Calculated properties

| formula | symmetry | system | method | remark | magnetic moment per atom [μB per atom] |
|---|---|---|---|---|---|
| CoPt3Ni3 | Cm | - | DFT (PBEsol) | - | 0.66 |
| La2RuFeSi4(010) slab | Amm2 | t_film = 8.4 Å | r2SCAN meta-GGA | - | 0.30 |
| cotunnite-type MnF2 | Pnma | (001) surface, 3.4 Å film | vdW-DF2 | not the ground state | 1.67 |
| Sc4TiIn5(110) slab | P4/mmm | t_film = 4.4 Å | r2SCAN meta-GGA | - | 0.12 |
| MnNiS2O8 | P-3m1 | - | HSEsol | - | 0.58 |
| Fe5Co6Si | Immm | - | PBEsol+SOC | - | 1.87 |
| CaCu4Zn2 | - | thin (101)-oriented layer, film thickness ~8 Å, plane indexed on the ordered lattice, Mn replacing the outermost Cu atoms | HSE06 hybrid DFT | - | 1.25 |
| NiCo2Ge2 | P-6m2 | - | HSE06 hybrid DFT | not the ground state | 0.57 |
| NiAu | - | thin (001)-oriented layer, roughly 14 Å in thickness, outermost Au sites occupied by Ag | optB86b-vdW | - | 0.21 |
| BaAu2VSe4(010) slab | I222 | t_film = 7.8 Å | HSE06 hybrid DFT | - | 0.12 |
| RhNi | I41/amd | (100) surface, 3.6 Å film | HSEsol | - | 1.10 |
| quaternary Heusler CrFeCoGe | F-43m | (110) surface, 8.0 Å film | BEEF-vdW | doubtful | 0.44 |
| Cr2Rh5 | - | thin (001)-oriented layer, thickness ≈ 10 Å, indexed as {11-23} in the underlying hexagonal cell, Ni substituted for the outermost Rh | DFT (PBEsol) | - | 0.20 |
| Hf2CrB6(10-10) slab | P6/mmm | t_film = 4.6 Å | DFT (PBEsol) | doubtful | 0.13 |
| Hf2Mn3Ge4 | Fmmm | - | r2SCAN-L | - | 0.58 |
| MnAsSe | - | thin (001)-oriented layer, film thickness ~8 Å, plane indexed on the ordered lattice, P replacing the outermost As atoms | HISS | - | 0.89 |